DFT results

* SrCoGe2 (R-3m), (11-20) surface, 4.0 Å film: DFT-HSE06 (remark: doubtful) spin polarization around the Fermi energy 43.90 %
* La5As4Sb (Immm), neutral Sb vacancy, 50-atom cell, from the pure elements: DFT-PBEsol formation enthalpy 2.20 eV
* tetragonal Al$_{2}$Ru$_{3}$TaTi$_{4}$ (P4mm, tetragonal), (110) face, 6.4 Å thick film: DFT-PBEsol work function φ 4.49 eV
* orthorhombic Au$_{3}$Ca$_{2}$Y (Cmmm, orthorhombic): DFT-PBEsol bulk modulus K 67 GPa
* CsCl-type MnNi: DFT (LDA) D(E) averaged from about 0.4 eV below to about 0.4 eV above E$_{F}$ 0.716 states/eV per atom, spin polarization around the Fermi energy -46.54 %, maximum local spin moment 3.627 μB
* rhombohedral Be$_{6}$NiZn (R$\bar{3}$m, rhombohedral): r2SCAN+rVV10 D(E) averaged from about 0.2 eV below to about 0.2 eV above E$_{F}$ 0.184 states/eV per atom
* orthorhombic B$_{2}$MoSc (Amm2, orthorhombic), neutral Mo vacancy (VMo), vs. pure elements, 28 atoms/cell: DFT-PBEsol formation enthalpy 4.30 eV
* orthorhombic ordered Ga$_{0.25}$Al$_{0.75}$P$_{0.25}$As$_{0.75}$ (Amm2, orthorhombic), Pb substituting for Al (PbAl) (next to 4 As), 1 in every 18 substituted: DFT-PBEsol (remark: doubtful: it relaxed to a cell whose proportions differ from the given one's by over 8%) substitutional energy 2.17 eV